Computed values

At the DFT (LDA) level, AuNi4In (space group #187) shows a density of states within about 0.2 eV of the Fermi energy of 1.016 states/eV per atom. According to BLYP, B5PN2Sb2 (space group #44) has a density of states within about 0.2 eV of the Fermi energy of 0.057 states/eV per atom. According to DFT-r2SCAN, Ru8Ag (space group I4/mmm) has a density of states within about 0.2 eV of the Fermi energy of 0.852 states/eV per atom. At the DFT-PBEsol level, GeC (space group P-4m2) (remark: doubtful: it relaxed to a cell whose proportions differ from the given one's by over 8%) shows a density of states within about 0.2 eV of the Fermi energy of 0.386 states/eV per atom. According to DFT-PBEsol, CdMnO3 (space group I4/mcm) (remark: not the ground state) has a density of states within about 0.2 eV of the Fermi energy of 0.078 states/eV per atom, a spin polarization near EF of 98.43 % and a maximum site-projected spin moment of 2.664 μB. At the DFT-PBEsol level, Y2MoCo2 (space group #71) shows a density of states within about 0.2 eV of the Fermi energy of 0.875 states/eV per atom. According to DFT (LDA), body-centered cubic silver (at 5 GPa) has a density of states within about 0.2 eV of the Fermi energy of 0.263 states/eV per atom and an average Fermi velocity of 14.19 10⁵ m/s. At the PBEsol+SOC level, Sr2CoBiO6 (space group #87) shows a density of states within about 0.2 eV of the Fermi energy of 0.563 states/eV per atom, a maximum site-projected spin moment of 0.977 μB and a maximum absolute local orbital moment of 0.143 μB. According to DFT (LDA), Mg3Pt3Al2 (space group Immm) has a density of states within about 0.2 eV of the Fermi energy of 0.293 states/eV per atom. According to DFT (LDA), Ba2Ag2Pd2Sb3 (space group I-4m2) has a density of states within about 0.2 eV of the Fermi energy of 0.219 states/eV per atom. At the DFT (LDA) level, SrNi3B (space group Imma) shows a density of states within about 0.2 eV of the Fermi energy of 0.434 states/eV per atom. According to DFT-r2SCAN, Hf6RhGa2 (space group #189) has a density of states within about 0.2 eV of the Fermi energy of 0.922 states/eV per atom. According to AM05+SOC, Ti5Rh4Al (space group #123) (on the lattice of Ti5Mo4Al) has a density of states within about 0.2 eV of the Fermi energy of 1.397 states/eV per atom. According to DFT-PBEsol, NbW4PtAl2 (space group #6) has a density of states within about 0.2 eV of the Fermi energy of 0.574 states/eV per atom. According to rev-vdW-DF2, CuGaTe2 (space group Pm) (-1.6% biaxial strain in the (001) plane) has a density of states within about 0.2 eV of the Fermi energy of 0.084 states/eV per atom, a strain energy of 3.037 meV atom⁻¹ and a ⟨σ∥⟩ (tension positive) of -1.151 GPa. At the MS0 level, CuV2S6 (space group #12) (remark: doubtful) shows a density of states within about 0.2 eV of the Fermi energy of 0.416 states/eV per atom.